DFT results

r2SCAN meta-GGA gives BaCaF4 (Cmcm, orthorhombic) (remark: without LO-TO splitting) a highest optical phonon frequency at Γ of 523 1/cm.
GW (G0W0@r2SCAN) predicts that chalcopyrite AgInS2 (I-42d, tetragonal) has a calculated smallest valence-to-conduction band gap at the same k-point of 1.377 eV. When it is measured, the band gap is 1.87 eV (chalcopyrite, direct).